Calculated properties

[r2SCAN+U+V (U and V by linear response)] RbVWBr6 (P3m1, #156), element: W: largest moment of an atom by r2SCAN+U+V = 2.60 μB
[r2SCAN+U+V (U and V by linear response)] β-MnO2 (P42/mnm, #136), element: Mn: largest moment of an atom by r2SCAN+U+V = 2.74 μB
[r2SCAN+U+V (U and V by linear response)] MgCoF6 (R-3, #148), element: Co: largest moment of an atom by r2SCAN+U+V = 0.97 μB
[r2SCAN+U+V (U and V by linear response)] MoBr2Cl (Fddd), element: Mo: largest moment of an atom by r2SCAN+U+V = 2.21 μB
[r2SCAN+U+V (U and V by linear response)] β-MnS (F-43m, #216), element: Mn: largest moment of an atom by r2SCAN+U+V = 4.38 μB
[r2SCAN+U+V (U and V by linear response)] Li2Mn2OTe2 (I4/mmm, #139), element: Mn: largest moment of an atom by r2SCAN+U+V = 4.18 μB
[r2SCAN+U+V (U and V by linear response)] FeGe2S5 (C2221, #20), element: Fe: largest moment of an atom by r2SCAN+U+V = 3.49 μB
[r2SCAN+U+V (U and V by linear response)] thiospinel CuFeCr4S8, element: Fe: largest moment of an atom by r2SCAN+U+V = 3.85 μB
[r2SCAN+U+V (U and V by linear response)] Mn2TaAs2F3 (Cm, #8), element: Mn: largest moment of an atom by r2SCAN+U+V = 4.29 μB
[r2SCAN+U+V (U and V by linear response)] Cs2Co3S4 (Ibam, #72), element: Co: largest moment of an atom by r2SCAN+U+V = 2.59 μB
[r2SCAN+U+V (U and V by linear response)] LiMnRuBr6 (P312), element: Ru: largest moment of an atom by r2SCAN+U+V = 4.60 μB
[r2SCAN+U+V (U and V by linear response)] Cs2MgMnF6 (P4/mmm), element: Mn: largest moment of an atom by r2SCAN+U+V = 4.29 μB
[r2SCAN+U+V (U and V by linear response)] Li2Fe(SO4)2 (P-3, #147), element: Fe: largest moment of an atom by r2SCAN+U+V = 3.57 μB
[r2SCAN+U+V (U and V by linear response)] MnNbI4 (P-3m1, #164), element: Nb: largest moment of an atom by r2SCAN+U+V = 4.67 μB
[r2SCAN+U+V (U and V by linear response)] Fe2VF6 (P42/mnm), element: V: largest moment of an atom by r2SCAN+U+V = 3.48 μB
[r2SCAN+U+V (U and V by linear response)] RbMo2F7 (Fm-3m, #225), element: Mo: largest moment of an atom by r2SCAN+U+V = 1.76 μB
[r2SCAN+U+V (U and V by linear response)] Mn4AsCl5 (P2/m, #10), element: Mn: largest moment of an atom by r2SCAN+U+V = 4.52 μB
[r2SCAN+U+V (U and V by linear response)] Al2Cr2S5 (P1, #1), element: Cr: largest moment of an atom by r2SCAN+U+V = 3.51 μB
[r2SCAN+U+V (U and V by linear response)] KMnPdF5 (Amm2, #38), element: Pd: largest moment of an atom by r2SCAN+U+V = 4.20 μB
[r2SCAN+U+V (U and V by linear response)] Mn2CrBr6 (Pnnm, #58), element: Cr: largest moment of an atom by r2SCAN+U+V = 4.58 μB
[r2SCAN+U+V (U and V by linear response)] AgTiF6 (P21/c), element: Ag: largest moment of an atom by r2SCAN+U+V = 0.58 μB
[r2SCAN+U+V (U and V by linear response)] Cs2Cr2Cl5F (Cc, #9), element: Cr: largest moment of an atom by r2SCAN+U+V = 3.16 μB